{"formula": "Cd3HgTe4", "sg": "R3m", "case": "As substituting for Te (site 1 of 4), 1 in 16", "xc": "PBE+D3(BJ)", "remark": "doubtful: it includes the strain energy of another functional's geometry", "energy of substitution [eV]": 1.55}
{"formula": "CdHg2S3", "sg": "P3m1", "case": "In substituting for Cd, 1 in 4", "xc": "SevenNet-l3i5 (machine-learned potential)", "energy of substitution [eV]": 0.11}
{"formula": "CsCl", "sg": "Pm-3m, cubic", "case": "bromine-for-chlorine substitution (BrCl), 1 in every 16 substituted", "xc": "PBE+D3", "remark": "doubtful: it includes the strain energy of another functional's geometry", "energy of substitution [eV]": 0.20}
{"formula": "ScLiSn", "sg": "F-43m, cubic", "case": "lead-for-lithium substitution (PbLi), 1 in every 8 substituted", "xc": "DFT (PBEsol)", "remark": "doubtful: it includes the strain energy of another functional's geometry", "energy of substitution [eV]": 1.20}
{"formula": "TaSiC2", "sg": "P3m1, trigonal", "case": "indium-for-tantalum substitution (InTa), 1 in every 9 substituted", "xc": "SCAN", "remark": "doubtful: it includes the strain energy of another functional's geometry", "energy of substitution [eV]": 1.14}
{"formula": "TiMoAl6", "sg": "C2/m, monoclinic", "case": "tin-for-aluminum substitution (SnAl) (next to 8 Al, 3 Mo and 1 Ti), 1 in every 18 substituted", "xc": "DFT (r2SCAN)", "energy of substitution [eV]": 1.35}
{"formula": "TlGaSSe", "sg": "P3m1, trigonal", "case": "antimony-for-selenium substitution (SbSe) (next to 3 Ga), 1 in every 8 substituted", "xc": "PBE+D3(BJ)", "remark": "doubtful", "energy of substitution [eV]": 1.70}
{"formula": "SnPtS4", "sg": "P3m1, trigonal", "case": "bismuth-for-platinum substitution (BiPt), 1 in every 4 substituted", "xc": "PET-OMat-S (machine-learned potential)", "remark": "doubtful: it includes the strain energy of another functional's geometry", "energy of substitution [eV]": 1.22}